Computed values

LAK ΔSCF on r²SCAN geometries gives an O atom (neighbours Zn at 1.92 Å (which has 3 O), Zn at 1.94 Å (4 O), In at 2.08 Å (5 O); 2.77 Å from the defect) at interstitial H (charge -1; as H on metal; nearest metals Zn at 1.8 Å, In at 1.9 Å, In at 2.8 Å, Ga at 2.8 Å and In at 3.1 Å) in low-density a-InGaZnO₄ model with ρ = 5.24 g·cm⁻³ (remark: not checked against measurements; a learned potential made the glass; usually not the lowest form at this charge; without the cell's charged background, about 0.2 eV higher per unit of positive charge) a core-level O 1s binding-energy shift (relative to its element's mean in the defect-free film) of -0.76 eV.
ωB97M(2) with measured sublimation enthalpies and rev-vdW-DF2's formation energy of the solid gives the reaction 2 Ru(EtCp)2(g) + 3 SiH2Cl2(g) → Ru2Si3(s) + 4 cyclo[C(CHCH3)CHCHCHCH](g) + 2 H2(g) + 6 HCl(g) (remark: the same calculation in ωB97M-V missed its lab check) a reaction enthalpy at 298 K of 7.63 eV.
HSE06 on r²SCAN+rVV10 geometries predicts that a self-supporting (110)-cut sheet of orthorhombic HfO₂ (polar space group Pmn2_1, No. 31) made up of 4 layers of cations (hkl relative to a 3.4 Å × 5.1 Å × 3.8 Å cell, unpassivated) (remark: not checked against measurements) has a surface energy (mean of both faces) of 1.3 J/m2, an energy relative to the bulk monoclinic (P21/c) phase of 605.1 meV per cation, an energy of the crystal that it was cut from relative to the bulk monoclinic (P21/c) phase of 135.6 meV per cation and a magnitude of the difference between its faces' vacuum levels of 0.00 eV.
r²SCAN+rVV10 predicts that the reaction aniline → NHPh* + H* (by N-H scission) on bare Ru(10-10) (0.92 nm² cell) (remark: this method missed its lab check on barriers; r2SCAN+rVV10's magnetism here may be an artefact) has an activation barrier (from the adsorbed state) of 0.91 eV and a transition-state energy (relative to the separated reactants) of -2.24 eV.
DFT-r2SCAN predicts that an interstitial chlorine atom (Clᵢ) in Al₃Nb (niobium trialuminide) (I4/mmm) (TiAl3 prototype, Pearson symbol tI8) (remark: not checked against measurements; may not be converged with the cell's size) has a formation energy relative to that of Cl's most stable site (extreme Al-rich limit, where a native defect costs no energy) of 4.77 eV, a formation energy relative to that of Cl's most stable site (extreme Nb-rich limit, where a native defect costs no energy) of 2.82 eV and a formation energy relative to that of Cl's most stable site (chemical potentials midway between their two extremes) of 3.13 eV.
HSE06-D3(BJ)//r²SCAN+rVV10 predicts that the reaction O-H* + MoOCl4 → O-MoCl4(OH)* on amorphous Si2N2O with 1.7 NH2, 3.4 OH and 3.4 NH per nm² (1.18 nm² cell) (remark: not checked against measurements; its edge-sharing tetrahedra may be unusually reactive; one patch of a glass that a learned potential made; the product is barely a minimum; the slab has a lower form) has a reaction energy (from the separated reactants to the adsorbed products) of -0.36 eV.
r²SCAN-D4//ωB97X-D3(BJ) predicts that the gas-phase dissociation Ni(CO)2(PMe3) → Ni(CO)(PMe3) + CO (remark: not checked against measurements) has a bond dissociation energy at 0 K of 1.92 eV.
rev-vdW-DF2//r²SCAN+rVV10 gives the reaction O-H* + RuO4 → O-RuO3(OH)* at a full inhibitor layer of butyltrihydroxysilane (bound by Si(nBu)(OH)3 + H* → SiC4H11O2* + H2O; 2.8 per nm²) on OH-terminated amorphous SiO₂ (4.1 OH nm⁻²) (supercell area of 1.45 nm²) (remark: not checked against measurements; one patch of a glass that a learned potential made; the slab has a lower form) a transition-state energy (relative to the separated reactants) of 1.19 eV, an activation barrier (from the adsorbed state) of 1.52 eV, a shift of the transition-state energy by the inhibitor (inhibited less uninhibited surface, each at its best site) of 0.48 eV and a reaction energy (from the separated reactants to the adsorbed products) of 1.03 eV.
rev-vdW-DF2//r²SCAN+rVV10 predicts that the reaction [C11H19O2]* + Mo(CO)6 → [C11H19O2]Mo(CO)5* + CO at a full inhibitor layer of 2,2,6,6-tetramethyl-3,5-heptanedione (enol) (bound by Hthd + NH2* → C11H19O2* + NH3; 1.7 per nm²), less one molecule per cell, on non-crystalline Si₃N₄ with 4.3 surface NH₂ and 4.3 surface NH per square nanometer (supercell area of 1.16 nm²) (remark: not checked against measurements; its edge-sharing tetrahedra may be unusually reactive; one patch of a glass that a learned potential made; the reference layer relaxed to a lower form; the slab has a lower form) has a transition-state energy (relative to the separated reactants) of 1.10 eV, an activation barrier (from the adsorbed state) of 1.62 eV, a reaction energy (from the separated reactants to the adsorbed products) of 0.53 eV and a reaction energy (from the separated reactants to the separated products) of 0.81 eV.
ωB97M-V/SMD//B3LYP-D4 predicts that the breaking of the Si-O bond in Si(OCH₃)₂(CH₂CH₂CH₃)-OCH₃ with OH⁻ as the aqueous etching species (3 additional explicit water molecules, 1 M etchant, associative mechanism) (remark: this method missed its lab check; the change with temperature is unreliable) has a Gibbs energy barrier at 80 °C (largest rise from the reactants or any minimum reached first) of 89.9 kJ/mol and a log10 of the Eyring rate per bond in s⁻¹ (80 °C, 1 mol/L of etchant) of -0.4.
r²SCAN+rVV10 gives a substrate-free film comprising 5 (111) cation planes of the cubic ZrO₂ crystal (P4̄3m) (no adsorbates, symmetry imposed) (remark: not checked against measurements; keeps its phase only while its symmetry is held) a mean bond length in cation layer 1 (counted from the face with the higher vacuum level) of 2.182 Å, a mean bond length in cation layer 2 (counted from the face with the higher vacuum level) of 2.177 Å, a mean bond length in cation layer 3 (counted from the face with the higher vacuum level) of 2.181 Å, a mean bond length in cation layer 4 (counted from the face with the higher vacuum level) of 2.178 Å and a mean bond length in cation layer 5 (counted from the face with the higher vacuum level) of 2.180 Å.
PBEsol on rescaled r²SCAN geometries gives a freestanding (110) thin film (t = 1.4 nm) of Ta (elemental tantalum) (Im3̄m) (6 monolayers) (remark: not checked against measurements) an excess energy over the bulk crystal (0 K) of 0.410 eV/atom and an excess energy per nominal surface area (0 K) of 2.59 J/m².
DFT-r2SCAN predicts that an interstitial arsenic atom (Asᵢ) in diamond cubic elemental silicon (charge state +1) has an on-site force constant of As (softest direction) of 4.7 eV/Å², an on-site force constant of As (intermediate direction) of 9.3 eV/Å² and an on-site force constant of As (stiffest direction) of 15.2 eV/Å².
rev-vdW-DF2//r²SCAN+rVV10 predicts that the reaction AsH3 → AsH2* + H* (with the H going to the surface's O) on OH-terminated amorphous Al₂O₃ (7.2 OH nm⁻²) (supercell area of 1.11 nm²) (remark: r2SCAN+rVV10 missed its lab check on barriers; a lower path may exist; one patch of a glass that a learned potential made; the slab has a lower form) has an activation barrier (from the adsorbed state) of 1.25 eV and a transition-state energy (relative to the separated reactants) of 0.91 eV.
r²SCAN+rVV10 gives Er-doped rocksalt GaN with 16.7% of the cation sites substituted (relaxed lattice parameters and positions (zero stress), one Ga₄₀Er₈N₄₈ SQS, no configurational averaging) (remark: this method missed its lab check) an energy relative to the wurtzite phase of 636.0 meV per formula unit.
ωB97M-V//ωB97X-D3(BJ) gives gaseous Zr(OtBu)⁺ (cation of: (tert-butoxo)zirconium) a ground-state spin multiplicity of 3.
DFT-PBEsol predicts that a freestanding (111) thin film (t = 1.81 nm) of Pt (platinum) (Fm3̄m) (number of atomic layers: 8, T: 300 K, transport axis: [101̄]) (remark: not checked against measurements) has a ballistic conductance per width of 43.8 G₀/nm, a ballistic conductance per cross-sectional area of 1.87 ×10¹⁵ S/m², a ratio to the bulk's ballistic conductance per area of 0.877 and a ratio to the bulk's conductivity (at the same constant relaxation time) of 0.699.
DFT-r2SCAN gives an In atom (bonded to 5 O; 2.90 Å from the defect) at interstitial H (charge -1; as H on metal; nearest metals Ga at 1.5 Å, In at 2.3 Å, In at 2.9 Å, In at 3.1 Å and In at 3.3 Å) in amorphous multicomponent oxide with In, Ga and Zn cations in a mole ratio of 2:1:1 (remark: not checked against measurements; a learned potential made the glass; usually not the lowest form at this charge; includes a lasting rearrangement of the glass; without the cell's charged background, about 0.2 eV higher per unit of positive charge; with the core hole its sign may differ) an initial-state In 1s binding-energy shift (relative to its element's mean in the defect-free film) of -0.04 eV and an initial-state In 1s binding-energy shift (relative to the same atom without the defect) of 0.04 eV.
r²SCAN+rVV10//rev-vdW-DF2 gives the reaction Al(N(CH3)2)3Br* → Al(N(CH3)2)2Br* + N(CH3)2* on Al-terminated γ-TiAl(110) (remark: the same calculation in rev-vdW-DF2 missed its lab check; the slab's lower magnetic state isn't used) an activation barrier from the adsorbed reactant of 0.62 eV.
r²SCAN+rVV10 predicts that single Fe adatom on a free-standing h-BN monolayer containing a single B vacancy (at its final position after adsorption) has a Bader charge of Fe of 1.45 e, a Hirshfeld moment of Fe of 3.95 μB, a net spin moment of 5 μB and a shortest Fe-N distance of 1.83 Å.
r²SCAN-D4//PBE0-D3(BJ) predicts that the gas-phase reaction B(NEt2)3 + H2S → B(NEt2)2(SH) + HNEt2 (remark: not checked against measurements) has a reaction enthalpy at 298 K of 16.2 kJ/mol.
ωB97M-V//ωB97X-D3(BJ) gives the gas-phase dissociative electron attachment e⁻ + Pt(MeCp)Me → PtMe + MeCp⁻ (remark: not checked against measurements; a ground state's spin is unsure) a thermochemical threshold energy at 0 K of 0.69 eV.
ωB97M(2)//PBE0-D3(BJ) predicts that the gas-phase reaction Zr(NMe2)3(OtBu) → Zr(NMe2)3 + OtBu (remark: not checked against measurements) has a bond dissociation enthalpy at 298 K of 498.8 kJ/mol.
PBEsol + defect scattering theory predicts that a substitutional copper impurity at the silicon site (Cu_Si) in RhSi (rhodium monosilicide) (Pnma) (remark: not checked against measurements; only the initial slope, as a whole at.% may add far less) has a residual resistivity in the dilute limit (averaged over directions) of 171 μΩ cm per at.%.